Relaxed structures from a DFT study of interstitial Co in SiC (P63mc)

They can include metastable forms and reference structures, such as a clean host or a free molecule. Learned potentials proposed many of the starting structures, and made any amorphous part.

A periodic cell (C48CoSi48, charge +1, atomic moments summing to 1.7 μB), relaxed in r2SCAN:
97
Lattice="0 0 10.0772 9.2335 5.3309 0 0 10.6619 0" pbc="T T T"
Si 4.619 2.668 0.006
Si 3.082 5.342 0.009
Si 6.141 5.328 0.007
Si 1.539 7.989 0.005
Si 4.622 7.99 0.011
Si 7.687 8.001 0.005
Si 6.167 10.661 0.01
Si 9.23 10.671 0.011
Si 7.684 13.317 0.007
Co 1.403 11.469 1.348
C 1.546 2.744 1.912
C 4.633 2.676 1.893
C 3.086 5.335 1.895
C 6.144 5.335 1.895
C 9.138 5.279 1.923
C 1.543 7.959 1.895
C 4.617 7.995 1.898
C 7.663 8.02 1.895
C 3.152 10.631 1.914
C 6.163 10.667 1.895
C 9.232 10.664 1.898
C 7.692 13.317 1.895
Si 4.612 4.449 2.531
Si 7.642 4.413 2.547
Si 1.547 4.481 2.536
Si 3.092 7.095 2.532
Si 6.144 7.105 2.533
Si 4.654 9.762 2.537
Si 7.69 9.793 2.532
Si 6.159 12.433 2.531
Si 9.225 12.431 2.534
Si 9.162 7.223 2.609
Si 1.604 9.655 2.609
Si 3.139 12.473 2.576
C 3.079 1.778 4.439
C 4.613 4.442 4.422
C 7.684 4.437 4.429
C 1.54 4.452 4.424
C 3.081 7.108 4.424
C 6.154 7.107 4.425
C 4.625 9.771 4.424
C 7.695 9.777 4.424
C 6.153 12.437 4.422
C 9.231 12.44 4.425
C 9.224 7.12 4.456
C 1.544 9.76 4.456
Si 6.149 5.331 5.049
Si 9.225 5.326 5.044
Si 7.691 13.322 5.049
Si 1.542 2.681 5.053
Si 4.624 2.67 5.054
Si 0 5.334 5.051
Si 3.08 5.334 5.051
Si 1.541 7.977 5.064
Si 4.619 7.996 5.051
Si 7.678 8.009 5.064
Si 3.092 10.658 5.054
Si 6.159 10.664 5.051
C 1.54 2.675 6.932
C 4.62 2.668 6.935
C 0 5.332 6.935
C 3.079 5.334 6.935
C 6.149 5.33 6.931
C 9.23 5.329 6.932
C 1.54 7.988 6.939
C 4.617 7.997 6.936
C 7.688 8.003 6.939
C 3.086 10.659 6.933
C 6.159 10.662 6.935
C 7.69 13.323 6.931
Si 1.548 0.894 7.528
Si 7.68 6.225 7.545
Si 9.231 14.201 7.545
Si 3.086 3.561 7.557
Si 6.157 3.555 7.564
Si 1.54 6.214 7.569
Si 4.616 6.222 7.566
Si 3.079 8.878 7.559
Si 6.151 8.889 7.569
Si 9.228 8.89 7.558
Si 7.696 11.549 7.566
Si 4.627 11.554 7.557
C 1.546 0.895 9.393
C 7.665 6.229 9.439
C 9.227 14.187 9.439
C 3.093 3.568 9.452
C 6.157 3.556 9.46
C 1.54 6.216 9.463
C 4.616 6.222 9.459
C 3.08 8.87 9.455
C 6.152 8.888 9.463
C 9.221 8.895 9.454
C 7.696 11.549 9.46
C 4.636 11.558 9.452
Si 9.167 5.294 9.95
Si 1.541 2.737 10.036
Si 3.14 10.629 10.038

A periodic cell (C48CoSi48, charge +2, atomic moments summing to 0.9 μB), relaxed in r2SCAN with forces of up to 0.22 eV/Å left:
97
Lattice="0 0 10.0772 9.2335 5.3309 0 0 10.6619 0" pbc="T T T"
Si 3.078 10.639 0.015
Si 9.227 10.647 0.016
Co 9.229 7.087 0.624
C 1.565 2.665 1.905
C 0.005 5.319 1.891
C 3.081 5.32 1.88
C 6.145 5.308 1.876
C 9.23 5.332 1.863
C 1.535 7.983 1.878
C 4.62 7.984 1.878
C 7.712 7.968 1.862
C 3.084 10.648 1.889
C 6.155 10.641 1.878
C 4.622 13.31 1.879
C 7.699 13.31 1.876
Si 1.545 4.449 2.53
Si 4.61 4.422 2.519
Si -0.001 7.096 2.522
Si 3.08 7.094 2.519
Si 6.144 7.071 2.51
Si 1.558 9.756 2.512
Si 4.619 9.755 2.522
Si 7.702 9.774 2.513
Si 3.1 12.416 2.529
Si 6.158 12.422 2.518
Si 7.67 15.085 2.511
Si 0.024 1.774 2.713
C 1.537 4.426 4.419
C 4.612 4.424 4.405
C 3.075 7.09 4.402
C 6.154 7.09 4.403
C 7.69 9.749 4.406
C 1.53 9.757 4.405
C 4.608 9.757 4.411
C 3.077 12.422 4.418
C 6.153 12.419 4.401
C 9.231 12.416 4.411
C 7.694 15.087 4.403
C 0 1.76 4.507
Si 3.08 5.319 5.03
Si 6.149 5.309 5.028
Si 1.538 7.971 5.026
Si 4.606 7.98 5.025
Si 3.072 10.645 5.038
Si 6.146 10.648 5.026
Si 9.23 10.641 5.039
Si 4.622 13.31 5.029
Si 7.69 13.3 5.023
Si 1.565 2.663 5.064
Si 7.665 7.99 5.057
Si 9.229 15.946 5.058
C 1.544 2.653 6.942
C 3.074 5.317 6.914
C 6.143 5.306 6.916
C 1.535 7.968 6.911
C 4.601 7.977 6.909
C 7.675 7.977 6.936
C 3.064 10.644 6.935
C 6.142 10.647 6.911
C 9.224 10.633 6.936
C 4.616 13.307 6.913
C 7.684 13.298 6.908
C 9.224 15.959 6.938
Si 3.099 3.55 7.526
Si 1.536 6.193 7.547
Si 4.609 6.205 7.542
Si 7.675 6.189 7.53
Si 3.063 8.863 7.547
Si 6.121 8.879 7.519
Si 9.226 8.854 7.544
Si 1.524 11.536 7.543
Si 4.607 11.537 7.547
Si 7.682 11.523 7.547
Si 6.154 14.19 7.541
Si 9.225 14.161 7.519
C 3.158 3.584 9.419
C 1.537 6.178 9.445
C 4.615 6.217 9.441
C 7.66 6.184 9.425
C 3.048 8.868 9.445
C 6.062 8.912 9.413
C 4.596 11.544 9.445
C 7.68 11.507 9.445
C 9.226 14.098 9.413
C 6.166 14.19 9.44
C 1.517 0.877 9.464
C 9.227 8.845 9.465
Si 1.706 2.747 10.034
Si 7.515 8.044 9.983
Si 9.203 15.79 9.985
Si 3.091 5.343 10.076
Si 6.129 5.298 10.073
Si 1.543 7.944 10.073
Si 4.572 7.981 10.073
Si 6.127 10.666 10.074
Si 4.647 13.308 10.075
Si 7.674 13.272 10.072

A periodic cell (C48CoSi48, charge +1, atomic moments summing to 1.9 μB), relaxed in r2SCAN with forces of up to 0.16 eV/Å left:
97
Lattice="0 0 10.0772 9.2335 5.3309 0 0 10.6619 0" pbc="T T T"
C 1.54 7.9 1.845
C 7.621 8.029 1.845
C 4.694 13.36 1.843
C 1.541 2.66 1.891
C 3.085 5.308 1.881
C 6.167 5.332 1.881
C 4.605 7.988 1.88
C 3.083 10.65 1.892
C 9.231 10.638 1.881
C 6.148 10.663 1.882
C 7.71 13.32 1.882
C 9.231 15.981 1.892
Si 1.541 4.436 2.521
Si 4.635 4.455 2.514
Si 3.091 7.071 2.514
Si 6.128 7.1 2.515
Si 9.096 7.178 2.453
Si 1.54 9.602 2.452
Si 4.621 9.76 2.522
Si 7.679 9.787 2.514
Si 6.185 12.431 2.515
Si 9.222 12.401 2.515
Si 3.219 12.509 2.453
Si 7.691 15.091 2.523
Co 1.541 11.541 3.35
C 1.543 4.444 4.412
C 4.623 4.436 4.406
C 0.003 7.094 4.407
C 3.081 7.095 4.407
C 6.155 7.1 4.406
C 9.206 7.116 4.428
C 1.542 9.728 4.427
C 4.629 9.759 4.412
C 7.695 9.765 4.406
C 3.112 12.446 4.428
C 6.162 12.43 4.407
C 7.689 15.089 4.414
Si 3.087 5.323 5.036
Si 6.156 5.326 5.037
Si 1.542 7.966 5.042
Si 4.618 7.982 5.036
Si 7.68 7.997 5.042
Si 6.163 10.655 5.037
Si 9.232 10.653 5.036
Si 4.638 13.329 5.041
Si 7.7 13.312 5.037
Si 1.544 2.702 5.074
Si 3.121 10.63 5.075
Si 9.198 15.961 5.075
C 1.543 2.659 6.94
C 0.002 5.32 6.92
C 3.085 5.32 6.92
C 6.16 5.324 6.92
C 1.544 7.98 6.924
C 4.618 7.984 6.919
C 7.694 7.99 6.923
C 0.002 10.651 6.941
C 3.083 10.651 6.941
C 6.16 10.656 6.921
C 4.626 13.32 6.923
C 7.702 13.317 6.92
Si 1.544 6.201 7.548
Si 6.152 8.88 7.546
Si 6.168 14.21 7.548
Si 3.09 3.549 7.555
Si 4.622 6.21 7.554
Si 7.692 6.215 7.557
Si 0.006 8.866 7.557
Si 3.083 8.867 7.557
Si 9.23 8.88 7.556
Si 1.543 11.542 7.559
Si 4.628 11.546 7.557
Si 7.699 11.541 7.554
C 0.003 3.543 9.45
C 3.086 3.541 9.448
C 1.545 6.192 9.437
C 4.622 6.21 9.449
C 3.079 8.874 9.45
C 6.145 8.885 9.436
C 4.62 11.544 9.45
C 7.699 11.542 9.448
C 6.176 14.215 9.437
C 7.7 6.215 9.45
C 0.009 8.875 9.45
C 1.543 11.541 9.452
Si 1.543 7.963 10.038
Si 7.679 8 10.038
Si 4.641 13.328 10.037
Si 1.543 2.654 10.067
Si 0.001 5.318 10.068
Si 3.085 5.316 10.068
Si 6.163 5.325 10.069
Si 4.616 7.986 10.068
Si 0.005 10.654 10.068
Si 3.079 10.653 10.068
Si 6.158 10.657 10.069
Si 7.704 13.318 10.069

A periodic cell (C48CoSi48, charge +3), relaxed in HSE06:
97
Lattice="0 0 10.0772 9.2335 5.3309 0 0 10.6619 0" pbc="T T T"
Si 6.145 10.657 -0.001
Si 7.689 13.321 -0.001
C 4.701 2.713 1.849
C 0.032 0.018 1.939
C 1.527 2.611 1.939
C 3.072 5.296 1.893
C 6.171 5.34 1.893
C 1.529 7.88 1.851
C 4.581 7.999 1.893
C 7.59 8.043 1.852
C 9.219 10.626 1.893
C 3.026 10.677 1.938
C 6.125 10.671 1.894
C 7.711 13.332 1.894
Si 9.037 7.208 2.45
Si 4.633 4.468 2.525
Si 3.082 7.061 2.525
Si 6.103 7.107 2.526
Si 1.529 9.551 2.451
Si 7.657 9.798 2.525
Si 6.186 12.438 2.525
Si 9.208 12.392 2.526
Si 3.254 12.539 2.453
Si 1.529 4.442 2.56
Si 4.612 9.763 2.56
Si 7.681 15.094 2.56
Co 1.528 0.881 3.219
C 0.034 1.746 4.386
C 4.6 4.432 4.414
C 1.529 4.453 4.436
C 3.068 7.11 4.415
C 6.151 7.096 4.416
C 1.53 9.815 4.386
C 4.622 9.758 4.435
C 7.692 9.762 4.415
C 3.025 12.407 4.388
C 6.139 12.427 4.413
C 9.222 12.438 4.416
C 7.67 15.088 4.436
Si 1.528 7.967 5.045
Si 7.666 7.999 5.045
Si 4.627 13.332 5.046
Si 1.53 2.721 5.098
Si 3.073 5.332 5.059
Si 6.137 5.324 5.059
Si 4.611 7.981 5.06
Si 3.123 10.623 5.097
Si 6.156 10.655 5.06
Si 9.219 10.662 5.06
Si 7.68 13.311 5.06
Si 9.17 15.954 5.099
C 1.531 2.66 6.949
C 3.073 5.324 6.936
C 6.146 5.327 6.936
C 1.53 8.002 6.923
C 4.606 7.986 6.937
C 7.697 7.983 6.923
C 3.07 10.654 6.948
C 6.149 10.658 6.937
C 9.221 10.655 6.938
C 4.596 13.314 6.924
C 7.688 13.317 6.937
C 9.224 15.985 6.949
Si 3.071 3.553 7.571
Si 1.531 6.206 7.552
Si 4.609 6.212 7.573
Si 7.681 6.211 7.57
Si 3.074 8.874 7.57
Si 6.142 8.881 7.552
Si 9.225 8.883 7.571
Si 1.532 11.544 7.561
Si 4.614 11.542 7.57
Si 7.687 11.543 7.573
Si 6.153 14.212 7.552
Si 9.221 14.205 7.571
C 1.531 6.2 9.442
C 6.136 8.885 9.442
C 6.161 14.217 9.442
C 3.07 3.542 9.47
C 4.61 6.213 9.467
C 7.694 6.216 9.47
C 3.065 8.882 9.47
C 9.226 8.872 9.47
C 1.532 11.544 9.452
C 4.604 11.546 9.47
C 7.687 11.544 9.467
C 9.231 14.213 9.47
Si 1.53 7.963 10.038
Si 7.662 8.003 10.038
Si 4.632 13.334 10.037
Si 1.531 2.643 10.062
Si 3.07 5.322 10.076
Si 6.15 5.326 10.075
Si 4.605 7.99 10.076
Si 0.007 10.664 10.063
Si 3.055 10.663 10.062
Si 9.224 10.652 10.076

A periodic cell (C48CoSi48, charge +2, net moment 1 μB), relaxed in HSE06:
97
Lattice="0 0 10.0772 9.2335 5.3309 0 0 10.6619 0" pbc="T T T"
Si 1.528 2.637 0
Si 3.066 5.319 0.002
Si 4.601 7.99 -0.001
Si 9.222 10.649 -0.001
Si 3.051 10.663 -0.001
Si 6.141 10.655 0.002
C 1.528 2.614 1.939
C 3.066 5.299 1.896
C 6.151 5.339 1.891
C 1.525 7.893 1.853
C 4.58 7.996 1.893
C 7.599 8.033 1.853
C 9.218 10.627 1.893
C 3.033 10.675 1.936
C 6.124 10.665 1.895
C 7.701 13.316 1.891
C 4.696 13.371 1.855
C 9.204 15.974 1.885
Si 9.047 7.161 2.444
Si 1.495 9.585 2.443
Si 4.625 4.465 2.529
Si 3.075 7.068 2.524
Si 6.105 7.106 2.524
Si 7.66 9.789 2.524
Si 6.181 12.432 2.529
Si 9.208 12.394 2.524
Si 3.249 12.534 2.483
Si 7.666 15.086 2.532
Si 1.525 4.431 2.553
Si 4.602 9.763 2.552
Co 1.542 0.891 3.255
C 0.018 1.754 4.4
C 4.611 4.442 4.419
C 1.534 4.451 4.433
C 3.072 7.111 4.415
C 6.156 7.104 4.415
C 1.53 9.802 4.398
C 4.623 9.762 4.432
C 7.695 9.766 4.415
C 6.154 12.432 4.419
C 9.232 12.439 4.415
C 3.104 12.452 4.434
C 7.674 15.091 4.422
Si 1.535 7.983 5.041
Si 7.682 7.998 5.042
Si 1.551 2.711 5.089
Si 3.078 5.333 5.055
Si 6.143 5.33 5.051
Si 9.175 5.297 5.091
Si 4.614 7.986 5.054
Si 3.126 10.647 5.089
Si 6.159 10.659 5.055
Si 9.225 10.662 5.054
Si 4.639 13.339 5.064
Si 7.689 13.315 5.051
C 1.534 2.66 6.949
C 3.074 5.324 6.936
C 6.147 5.329 6.932
C 1.534 8 6.923
C 4.607 7.988 6.935
C 7.696 7.988 6.923
C 3.072 10.658 6.949
C 6.149 10.659 6.935
C 9.223 10.655 6.935
C 4.614 13.324 6.944
C 7.69 13.318 6.932
C 9.222 15.985 6.948
Si 3.076 3.551 7.574
Si 1.532 6.208 7.552
Si 4.61 6.213 7.569
Si 7.679 6.215 7.565
Si 3.074 8.877 7.569
Si 6.144 8.882 7.552
Si 9.227 8.882 7.569
Si 1.53 11.543 7.565
Si 4.616 11.548 7.574
Si 7.687 11.544 7.569
Si 6.16 14.216 7.56
Si 9.224 14.202 7.565
C 1.529 6.198 9.443
C 6.134 8.884 9.443
C 6.162 14.217 9.448
C 3.067 3.539 9.473
C 4.603 6.212 9.463
C 7.681 6.217 9.456
C 3.063 8.882 9.468
C 9.226 8.87 9.469
C 1.52 11.537 9.458
C 4.601 11.546 9.472
C 7.684 11.539 9.463
C 9.226 14.202 9.456
Si 1.527 7.964 10.041
Si 7.661 7.999 10.042
Si 4.63 13.333 10.047
Si 6.144 5.328 10.076
Si 7.688 13.315 10.076
Si 9.214 15.98 10.059

A periodic cell (C48CoSi48, charge +1, net moment 2 μB), relaxed in HSE06 with forces of up to 0.24 eV/Å left:
97
Lattice="0 0 10.0772 9.2335 5.3309 0 0 10.6619 0" pbc="T T T"
C 3.145 5.377 1.843
C 6.066 10.708 1.844
C 9.221 15.905 1.843
C 1.529 2.667 1.894
C 4.595 2.677 1.881
C 6.16 5.336 1.883
C 1.532 7.983 1.882
C 4.615 8.009 1.881
C 7.682 7.998 1.894
C 3.052 10.666 1.881
C 9.223 10.665 1.895
C 7.679 13.315 1.882
Si 3.067 1.776 2.52
Si 4.635 4.446 2.514
Si 1.67 4.526 2.452
Si 9.221 6.946 2.451
Si 3.083 7.133 2.515
Si 6.141 7.108 2.521
Si 1.538 9.747 2.514
Si 4.574 9.777 2.515
Si 7.541 9.857 2.451
Si 9.221 12.443 2.522
Si 6.126 12.464 2.515
Si 7.671 15.078 2.516
Co 9.222 8.887 3.34
C 4.608 4.446 4.406
C 7.683 4.442 4.408
C 1.558 4.461 4.425
C 3.07 7.111 4.407
C 6.135 7.104 4.412
C 9.221 7.076 4.425
C 1.528 9.771 4.406
C 4.603 9.777 4.407
C 7.654 9.792 4.425
C 3.077 12.435 4.411
C 6.142 12.442 4.407
C 9.223 12.451 4.413
Si 4.611 2.671 5.035
Si 3.084 5.342 5.042
Si 6.146 5.327 5.037
Si 1.535 7.999 5.036
Si 4.602 8.002 5.035
Si 3.066 10.659 5.035
Si 6.129 10.673 5.042
Si 7.679 13.331 5.035
Si 9.224 15.976 5.04
Si 1.569 2.644 5.074
Si 7.644 7.975 5.075
Si 9.224 10.71 5.075
C 1.532 2.666 6.941
C 4.607 2.67 6.92
C 3.073 5.335 6.924
C 6.149 5.331 6.921
C 9.224 5.327 6.923
C 1.532 7.996 6.92
C 4.607 8.002 6.919
C 7.683 7.998 6.942
C 3.065 10.661 6.919
C 6.141 10.666 6.924
C 9.224 10.667 6.942
C 7.682 13.327 6.92
Si 4.615 6.226 7.547
Si 4.6 11.557 7.548
Si 9.224 14.21 7.547
Si 3.077 3.56 7.557
Si 6.147 3.556 7.554
Si 1.538 6.225 7.558
Si 7.687 6.213 7.558
Si 3.069 8.886 7.554
Si 6.139 8.891 7.557
Si 9.226 8.887 7.561
Si 1.53 11.543 7.556
Si 7.677 11.556 7.558
C 1.526 0.891 9.449
C 6.148 3.557 9.448
C 4.625 6.231 9.436
C 3.068 8.887 9.449
C 4.591 11.562 9.437
C 9.224 14.201 9.436
C 3.068 3.559 9.45
C 1.534 6.219 9.451
C 7.689 6.223 9.45
C 6.148 8.891 9.45
C 9.225 8.888 9.454
C 7.684 11.549 9.451
Si 3.09 5.344 10.036
Si 6.125 10.676 10.037
Si 9.223 15.972 10.036
Si 1.527 2.669 10.069
Si 4.606 2.672 10.068
Si 6.151 5.332 10.069
Si 1.531 7.994 10.068
Si 4.609 8.003 10.067
Si 7.686 8.001 10.07
Si 3.061 10.664 10.068
Si 9.224 10.663 10.07
Si 7.682 13.325 10.068

A periodic cell (C48CoSi48, net moment 1 μB), relaxed in HSE06:
97
Lattice="0 0 10.0772 9.2335 5.3309 0 0 10.6619 0" pbc="T T T"
Si 4.614 2.665 -0.001
Si 3.079 5.339 0.003
Si 6.145 5.331 0
Si 1.537 7.997 0
Si 4.619 7.993 0.004
Si 7.692 7.997 0
Si 6.161 10.661 0.004
Si 9.23 10.668 0.003
Si 7.688 13.321 0.001
Co 1.501 11.522 1.356
C 4.624 2.671 1.888
C 1.532 2.77 1.897
C -0.001 5.342 1.891
C 3.084 5.34 1.89
C 6.144 5.332 1.889
C 9.132 5.288 1.857
C 1.542 7.975 1.891
C 4.624 7.99 1.891
C 7.674 8.014 1.891
C 3.176 10.607 1.906
C 6.168 10.665 1.89
C 7.69 13.319 1.889
Si 4.611 4.448 2.519
Si 7.665 4.427 2.521
Si 1.542 4.476 2.526
Si 3.089 7.105 2.521
Si 6.151 7.102 2.52
Si 4.653 9.759 2.527
Si 7.698 9.786 2.521
Si 6.158 12.434 2.519
Si 9.226 12.44 2.52
Si 9.183 7.168 2.581
Si 1.579 9.705 2.578
Si 3.118 12.457 2.562
C 3.08 1.779 4.429
C 4.611 4.441 4.413
C 7.68 4.435 4.412
C 1.538 4.457 4.418
C 3.08 7.11 4.416
C 6.155 7.104 4.415
C 9.225 7.112 4.44
C 1.538 9.765 4.437
C 4.63 9.766 4.419
C 7.697 9.775 4.416
C 6.151 12.435 4.413
C 9.23 12.442 4.415
Si 1.539 2.678 5.037
Si 4.621 2.668 5.044
Si 0 5.336 5.041
Si 3.078 5.335 5.041
Si 6.15 5.327 5.037
Si 9.221 5.324 5.031
Si 1.539 7.985 5.048
Si 4.62 7.994 5.042
Si 7.684 8.003 5.048
Si 3.088 10.656 5.037
Si 6.159 10.661 5.042
Si 7.689 13.325 5.038
C 1.537 2.672 6.918
C 4.619 2.668 6.925
C 3.077 5.334 6.926
C 6.148 5.33 6.922
C 9.224 5.326 6.913
C 1.539 7.989 6.927
C 4.617 7.995 6.928
C 7.687 8.001 6.926
C 3.082 10.658 6.919
C 6.157 10.662 6.927
C 9.231 10.664 6.927
C 7.689 13.323 6.923
Si 1.535 0.887 7.529
Si 3.082 3.557 7.549
Si 7.685 6.222 7.542
Si 9.231 14.207 7.543
Si 6.157 3.555 7.559
Si 1.538 6.216 7.562
Si 4.615 6.22 7.56
Si 3.077 8.88 7.552
Si 6.152 8.887 7.562
Si 9.228 8.888 7.551
Si 4.62 11.553 7.55
Si 7.694 11.55 7.56
C 1.527 0.888 9.373
C 3.092 3.567 9.44
C 7.667 6.23 9.429
C 3.08 8.871 9.445
C 9.22 8.896 9.443
C 4.632 11.557 9.442
C 9.228 14.189 9.431
C 6.155 3.555 9.454
C 1.539 6.219 9.456
C 4.614 6.221 9.453
C 6.154 8.887 9.456
C 7.694 11.55 9.453
Si 1.542 2.719 10.033
Si 9.166 5.293 10.007
Si 3.122 10.64 10.04

A periodic cell (C48CoSi48, charge +3), relaxed in DD-RSH-CAM:
97
Lattice="0 0 10.0772 9.2335 5.3309 0 0 10.6619 0" pbc="T T T"
Si 6.145 10.657 -0.001
C 4.706 2.716 1.846
C 1.529 7.875 1.848
C 7.585 8.046 1.849
C 1.527 2.608 1.943
C 3.072 5.295 1.894
C 6.171 5.341 1.893
C 4.58 7.999 1.893
C 9.219 10.625 1.893
C 0.034 10.681 1.943
C 3.024 10.679 1.943
C 6.124 10.673 1.894
C 7.712 13.332 1.894
Si 9.03 7.212 2.445
Si 1.528 9.543 2.446
Si 3.261 12.543 2.448
Si 4.634 4.469 2.526
Si 3.082 7.06 2.525
Si 6.102 7.107 2.526
Si 7.656 9.799 2.525
Si 6.187 12.438 2.526
Si 9.208 12.39 2.526
Si 1.529 4.44 2.559
Si 4.611 9.763 2.559
Si 7.681 15.095 2.56
Co 1.529 11.543 3.229
C 0.035 1.745 4.381
C 4.599 4.431 4.414
C 1.529 4.455 4.436
C 3.068 7.111 4.415
C 6.152 7.096 4.416
C 1.53 9.817 4.381
C 4.625 9.756 4.436
C 7.693 9.762 4.416
C 3.024 12.406 4.383
C 6.138 12.426 4.414
C 9.223 12.44 4.416
C 7.668 15.087 4.436
Si 1.529 7.971 5.045
Si 7.669 7.998 5.045
Si 4.624 13.33 5.046
Si 1.53 2.726 5.099
Si 3.074 5.334 5.059
Si 6.136 5.324 5.059
Si 4.613 7.98 5.06
Si 3.127 10.621 5.098
Si 6.158 10.654 5.06
Si 9.219 10.664 5.06
Si 7.679 13.311 5.06
Si 9.166 15.952 5.1
C 1.531 2.66 6.949
C 3.073 5.324 6.937
C 6.146 5.327 6.937
C 1.53 8.002 6.924
C 4.606 7.986 6.937
C 7.697 7.983 6.924
C 3.07 10.654 6.948
C 6.149 10.658 6.937
C 9.221 10.654 6.938
C 4.597 13.314 6.925
C 7.688 13.317 6.937
C 9.224 15.985 6.949
Si 3.071 3.553 7.571
Si 1.531 6.206 7.552
Si 4.609 6.212 7.573
Si 7.681 6.211 7.571
Si 3.074 8.874 7.571
Si 6.142 8.881 7.552
Si 9.225 8.883 7.571
Si 1.532 11.544 7.561
Si 4.614 11.542 7.571
Si 7.687 11.543 7.573
Si 6.153 14.213 7.552
Si 9.221 14.205 7.571
C 1.531 6.199 9.441
C 6.135 8.886 9.441
C 6.162 14.217 9.441
C 3.07 3.542 9.471
C 4.61 6.213 9.467
C 7.694 6.216 9.47
C 3.065 8.882 9.471
C 9.227 8.872 9.471
C 1.532 11.544 9.452
C 4.604 11.546 9.47
C 7.687 11.544 9.467
C 9.231 14.213 9.471
Si 1.53 7.962 10.036
Si 7.661 8.004 10.036
Si 4.633 13.335 10.035
Si 1.531 2.642 10.064
Si 3.07 5.322 10.076
Si 6.15 5.326 10.075
Si 4.605 7.99 10.076
Si 0.007 10.664 10.064
Si 3.054 10.664 10.064
Si 9.224 10.652 10.076
Si 7.689 13.321 10.076

A periodic cell (C48CoSi48, charge +3, net moment 2 μB), relaxed in DD-RSH-CAM:
97
Lattice="0 0 10.0772 9.2335 5.3309 0 0 10.6619 0" pbc="T T T"
Si 3.077 5.323 0.003
Si 6.153 5.331 0.003
Si 4.609 7.991 0.003
Si 6.151 10.661 0.003
Si 9.227 10.654 0.003
Si 7.695 13.322 0.003
C 1.528 2.652 1.902
C 3.074 5.306 1.89
C 6.159 5.337 1.89
C 1.53 7.892 1.852
C 4.59 7.992 1.89
C 7.601 8.038 1.852
C 9.218 10.638 1.89
C 3.063 10.657 1.902
C 6.134 10.669 1.89
C 7.703 13.324 1.89
C 4.691 13.368 1.851
C 9.23 15.989 1.903
Si 9.07 7.191 2.426
Si 1.53 9.588 2.426
Si 3.223 12.521 2.426
Si 1.53 4.445 2.535
Si 4.629 4.464 2.524
Si 3.083 7.07 2.523
Si 6.114 7.105 2.524
Si 4.616 9.762 2.534
Si 7.666 9.795 2.524
Si 6.181 12.436 2.524
Si 9.212 12.402 2.524
Si 7.68 15.094 2.534
Co 1.529 11.543 3.411
C 4.605 4.436 4.412
C 1.529 4.456 4.423
C 3.07 7.102 4.412
C 6.146 7.099 4.412
C 9.21 7.108 4.427
C 1.529 9.751 4.427
C 4.625 9.756 4.423
C 7.686 9.768 4.412
C 3.08 12.439 4.427
C 6.145 12.43 4.412
C 9.222 12.433 4.412
C 7.667 15.087 4.423
Si 3.073 5.33 5.049
Si 6.134 5.326 5.049
Si 4.607 7.978 5.048
Si 6.153 10.656 5.049
Si 9.214 10.661 5.049
Si 7.68 13.309 5.049
Si 1.526 2.738 5.11
Si 1.527 7.962 5.052
Si 7.66 8.001 5.052
Si 3.136 10.613 5.109
Si 4.626 13.332 5.052
Si 9.153 15.945 5.11
C 3.074 5.324 6.929
C 6.148 5.327 6.928
C 1.532 7.989 6.931
C 4.608 7.987 6.928
C 7.687 7.99 6.931
C 6.15 10.658 6.929
C 9.223 10.655 6.929
C 4.61 13.321 6.931
C 7.689 13.319 6.929
C 1.531 2.665 6.957
C 3.076 10.652 6.957
C 9.22 15.983 6.957
Si 3.073 3.553 7.574
Si 1.526 6.202 7.559
Si 4.604 6.21 7.569
Si 7.671 6.214 7.574
Si 3.068 8.864 7.574
Si 6.135 8.881 7.559
Si 9.212 8.885 7.574
Si 1.527 11.542 7.57
Si 4.615 11.545 7.574
Si 7.681 11.542 7.569
Si 6.151 14.212 7.559
Si 9.218 14.196 7.574
C 1.531 6.195 9.443
C 6.133 8.887 9.443
C 6.163 14.218 9.443
C 3.075 3.545 9.461
C 4.609 6.212 9.458
C 7.687 6.218 9.461
C 3.066 8.875 9.461
C 9.22 8.876 9.461
C 1.531 11.544 9.455
C 4.609 11.549 9.461
C 7.686 11.544 9.458
C 9.23 14.207 9.461
Si 1.535 7.964 10.045
Si 7.666 8.006 10.045
Si 4.637 13.336 10.045
Si 1.535 2.658 10.068
Si 3.071 10.658 10.068
Si 9.232 15.989 10.068
